First-principles data

Co₁₂Ni₃Pd (space group #187) / EAM (force field) / elastic stiffness constant C44: 59.22 GPa / maximum zone-centre phonon frequency ω_max of the modelled cell: 313.4 cm-1 / excess enthalpy over a mechanical mixture of P6̄m2 Co₃Ni and P6̄m2 Co₃Pd: 3.611 meV/atom / Poisson's ratio (Hill): 0.343 / longitudinal wave speed cL in a polycrystal: 5.449 km/s / S-wave velocity of the polycrystalline material: 2.666 km/s